Q: What does optB86b-vdW give for CuPt-ordered In2PAs (R3m, no. 160) (+2% biaxial strain in the (0001) plane)?
A: The energy relative to the unstrained cell is 7.510 meV/atom and the mean in-plane stress, positive in tension is 2.171 GPa.

Q: What does Stillinger-Weber (force field) give for Cd2SeTe (P3m1, no. 156)?
A: The volume is 31 Å³/atom.

Q: What does r²SCAN give for SnGe7Se8 (Cm, no. 8)?
A: The hole mass (harmonic mean over directions) is 0.370 m_e.

Task: estimate the GGA-PBEsol result for Zn2In2O5 (P63/mmc, no. 194) (+3% biaxial strain in the (0001) plane).
Answer: strain normal to the (0001) plane -2.594 %

Q: What does GGA-PBEsol give for In3GaN4 (P3m1, no. 156) (+1% biaxial strain in the (0001) plane)?
A: The energy relative to the unstrained cell is 2.198 meV/atom and the mean in-plane stress, positive in tension is 2.561 GPa.

Task: estimate the r²SCAN+rVV10 result for barium monoferrite (BaFe2S4).
Answer: hole mass (harmonic mean over directions) 1.802 m_e and largest spin moment on one atom 3.243 μB

Q: What does LDA give for FeRhPtAl (Pmmm) (at 4.5 GPa)?
A: The theoretical band gap is 0.0 eV.

Task: estimate the GGA-PBEsol result for tetragonal PbTiO3 (P4mm) (+1.6% biaxial strain in the (001) plane, other dimensions held).
Answer: mean distance to the nearest neighbour 2.007 Å, shortest distance from Ti to its first shell of neighbours 1.765 Å and longest distance from Ti to its first shell of neighbours 1.998 Å

Q: What does SCAN give for Na6ZnSn2 (C2/m)?
A: The theoretical band gap is 0.0 eV.

Q: What does GGA-PBEsol give for TaNbN2 (Pm, no. 6)?
A: The density of states within about 0.4 eV of the Fermi level is 0.134 states/eV per atom.

Task: estimate the PBE+D3 result for GaAlAsSb (P3m1, no. 156) (+3.6% uniaxial strain along [1-100], other dimensions held).
Answer: energy relative to the unstrained cell 10.18 meV/atom and uniaxial stress, positive in tension 3.373 GPa

Task: estimate the PET-OMat-S (machine-learned potential) result for RuCo3Si8 (Cmmm, no. 65) (remark: without LO-TO splitting).
Answer: highest zone-center phonon frequency 347 cm-1